Computed values

| crystal | space group | case | functional | computed bandgap [eV] |
|---|---|---|---|---|
| CsNa2RbS2 | P4mm, #99 | - | HSE06 hybrid DFT | 3.34 |
| ordered AlAs0.25P0.75 | Pmm2, #25 | - | HISS | 2.34 |
| Ag2Cu3Ir | P2/m, #10 | - | LAK | 0.00 |
| wolframite-type InVO4 | P2/c | - | TASK | 2.26 |
| Ce2O2S | P-3m1, #164 | at the lattice parameters of Sm2O2S | DFT-LDA | 0.00 |
| C3MoSi2 | P3m1, #156 | - | r2SCAN meta-GGA | 0.00 |
| ordered MoS0.25Se1.75 | P3m1, #156 | - | HSE06 hybrid DFT | 0.00 |
| PdPtTiZn | I-4m2, #119 | at the lattice parameters of ScPtPdZn | HISS | 0.00 |
| BrInO4P2 | P4/mmm, #123 | - | EV93 | 0.00 |
| CrIrTa2 | P4/mmm, #123 | 4 GPa | DFT-LDA | 0.00 |
| Mg2NbN3 | C2/c | - | HISS+SOC | 2.84 |
| AgAuClI | Cm, #8 | - | DD-RSH-CAM | 3.92 |
| CdCuMg | P4/nmm, #129 | at the lattice parameters of MgAgCu | SCAN+rVV10 | 0.00 |
| Ba2SSeTe2 | P1, #1 | - | evGW0@r2SCAN | 1.98 |
| Br2CY2 | R-3m, #166 | - | r2SCAN+rVV10 | 1.14 |
| Cd2Pb4Se5Te | P-3m1, #164 | under biaxial strain of -0.75% in the (0001) plane | DSH | 0.65 |